(1 0 0) Rh2O3(II)-type Fe2O3 surface, 6.9 Å film / DFT-PBEsol (remark: doubtful) / E_vac − E_F 4.67 eV; vs experimental value: Fe2O3 (R-3c): work function 3.82 eV (Richardson constant A = 1.16e-2 A/cm2/K2, thermionic emission)
(1 0 0) SrCuZn3 surface (Cmcm, orthorhombic), 9.0 Å film / r2SCAN+D3(BJ) / E_vac − E_F 3.56 eV
(0 1 0) Nb5TiC6 surface (C2/m, monoclinic), 4.7 Å film / DFT-HSE06 / E_vac − E_F 3.92 eV
(11-20) NiAuIn2 surface (P-3m1, trigonal), 8.3 Å film / DFT-HSE06 / E_vac − E_F 4.18 eV